HSE06 run on intermetallic NiAg2In in I4/mmm, on the lattice of AuAg2In finished: electronic density of states near the Fermi level (within about 0.2 eV) = 0.309 states/eV per atom, spin polarisation near the Fermi level = -10.78 %, maximum local spin moment = 0.984 Bohr magnetons
TPSS run on intermetallic CaAg4Au in R3m finished: electronic density of states near the Fermi level (within about 0.4 eV) = 0.393 states/eV per atom
r2SCAN run on sodium palladium oxide (Na2PdO3) in C2/m (remark: without LO-TO splitting) finished: highest Γ-point phonon frequency = 554 cm^-1
PBEsol run on Y2SeOF2 in P4mm finished: Γ-point frequency of the computational cell's topmost phonon branch = 541.5 cm^-1
r2SCAN run on intermetallic Ba2Sr3Pd in Immm, -2.4% biaxial strain in the (001) plane finished: maximum first-shell Ba–neighbour separation r_max = 4.890 angstrom, relative change in the (001) interplanar spacing = 1.782 %
PBEsol run on intermetallic TiTa7 in P4/mmm (remark: without LO-TO splitting) finished: highest Γ-point phonon frequency = 211 cm^-1
HISS run on intermetallic Sr2CaLaIr in P4/mmm finished: electronic density of states near the Fermi level (within about 0.2 eV) = 0.591 states/eV per atom
HSE06 run on intermetallic SrCu2Ag3 in R3m finished: formation energy from the elements = 0.00 eV atom⁻¹
r2SCAN run on Mg4ZnO5 in Immm, -2% biaxial strain in the (010) plane finished: calculated band gap = 4.34 eV
PBEsol run on In4AlGaP2As4 in Cm, +1.5% biaxial strain in the (001) plane finished: strain energy = 4.622 meV/atom, average of the two in-plane principal stresses (tension taken as positive) = 1.879 GPa
MACE-MPA-0 (machine-learned potential) run on CdTa2O6 in Imm2 finished: volume = 13.3 Å3/atom
mBEEF run on intermetallic ZnGa2 in Fm-3m finished: calculated band gap = 0.00 eV